Q: What does LAK on r2SCAN geometries give for an O atom (bonded to 1 In and 2 Ga; 2.73 Å from the defect) at interstitial H (charge -1; as H on metal; nearest metals Zn at 1.6 Å, Ga at 1.8 Å, Ga at 2.7 Å, In at 3.1 Å and Ga at 3.3 Å) in glassy InGaZnO4 (remark: such values missed their lab check; a learned potential made the glass; usually not the lowest form at this charge)?
A: The quadrupole coupling C_Q of ¹⁷O is 4.51 MHz.

Task: estimate the PBEsol ΔSCF on r2SCAN+rVV10 geometries result for a surface O atom (bonded to H and Si; donating an H bond to O; 3.2 Å below the surface's top heavy atom; one of 2 alike) of amorphous SiO2 with 2.1 OSiMe3 and 2.1 OH per nm² (remark: its lab check passed, but had no case like this; one small patch, and a learned potential made the glass; the surface is metastable, as it has a lower form).
Answer: core-level O 1s binding energy (from the vacuum level, calibrated to one measured line) 537.04 eV and core-level O 1s binding-energy shift (relative to the substrate's own line) -0.51 eV